Simulation summary

1. silver(I) sulfide (Ag2S) (No. 19), (001) facet, 10.6 Å thin film: PBEsol ionization potential 5.42 eV
2. CoNi3 (No. 139): HSE06 largest spin moment on one atom 2.218 μB [measured: CoNi3 (Fm-3m): ordered moment 1.9 μB (for Co, neutron diffraction)]
3. NiBiF5 (C2/c), Fe substituting for Ni, 1 in 4: r²SCAN (remark: not the ground state) net spin moment of the cell 10 μB, largest spin moment on one atom 3.750 μB
4. NbW2C3 (No. 187), N_C defect (next to 6 W), site fraction 1/12: optB88-vdW density of states within about 0.4 eV of the Fermi level 0.314 states/eV per atom
5. Co5Pt4 (No. 139): PBEsol energy of formation -0.07 eV per atom
6. Sc2SbSe(11-20) surface (No. 187), 7.9 Å thin film: r²SCAN surface energy 0.94 J/m²
7. RbCuO2 (No. 15), Cs_Rb defect, site fraction 1/8: DSH calculated widest gap near the Fermi level 5.447 eV, calculated gap between filled and empty levels 5.447 eV
8. ordered Cd0.6Hg0.4Se0.8Te0.2 (No. 1), Cu_Hg defect (next to 2 Se and 2 Te), site fraction 1/6: vdW-DF (remark: doubtful: it includes the strain energy of another functional's geometry) substitution energy 0.87 eV
9. Ti3AlC (No. 166), Nb_Al defect, site fraction 1/7: r2SCAN+SOC density of states within about 0.4 eV of the Fermi level 0.598 states/eV per atom
10. Al10Ge2O19 (No. 36), P_O defect (site 15 of 15), site fraction 1/38: HSE06 calculated widest gap near the Fermi level 1.680 eV, largest spin moment on one atom 0.401 μB
11. Cs2HfBr4ClI (No. 107): r²SCAN bulk modulus 11 GPa
12. V3Te2 (Fmmm): r2SCAN+D3(BJ) volume 18.9 Å³ per atom
13. ScPtNiSn(110) surface (No. 216), 4.5 Å thin film: PBEsol density of states within about 0.2 eV of the Fermi level 0.750 states/eV per atom
14. LiHAlPO5 (P-1), Si substituting for Al (site 1 of 2), 1 in 4: PET-OMat-S+D3(BJ) (machine-learned potential) substitution energy 2.72 eV
15. Sc5SnTe5 (C2/m), (010) surface, 8.7 Å film: r²SCAN density of states within about 0.2 eV of the Fermi level 0.391 states/eV per atom
16. ordered Hf0.5Zr0.5Ge(010) surface (No. 26), 5.3 Å thin film: r2SCAN+D3(BJ) work function 3.97 eV